CHOH on EtCp-precovered Ir(111) (1.2 EtCp/nm²), slab area 1.61 × 10⁻¹⁴ cm² per cell
functional: rev-vdW-DF2
shortest C–Ir bond length between adsorbate and surface: 1.90 Å
internal C-H bond length of the adsorbate: 1.10 Å
internal C-O bond length of the adsorbate: 1.32 Å
internal O-H bond length of the adsorbate: 1.00 Å